First-principles data

According to LAK on r2SCAN geometries, an In atom (neighbours O at 2.05, 2.06, 2.10 and 2.11 Å; H at 2.43 Å; nearest metal Zn at 3.18 Å; 2.43 Å from the defect) at interstitial H (charge 0; as H on metal; nearest metals Zn at 1.7 Å, In at 2.4 Å, Zn at 2.7 Å, Zn at 3.0 Å and Zn at 3.8 Å) in low-density amorphous InGaZnO₄ (5.53 g/cm³) (remark: a learned potential made the glass; the structure isn't a minimum in HSE06; this form is never the stable one in HSE06) has a s-orbital spin population in the atom's PAW sphere of -0.005 electrons, an on-site p spin magnetisation within the PAW radius of -0.007 electrons and an on-site d spin population (PAW sphere) of 0.000 electrons.